Computed values

Task: estimate the BEEF-vdW result for the Fe2NiGa (100) surface (No. 139) (thickness t = 5.2 Å) (remark: doubtful: it includes the strain energy of another functional's geometry).
Answer: surface energy 1.95 J/m²

Q: What does r2SCAN+SOC give for the Sc4AgZn2Al (10-10) surface (No. 166) (thickness t = 6.8 Å) (remark: doubtful: it includes the strain energy of another functional's geometry)?
A: The surface energy is 1.53 J/m².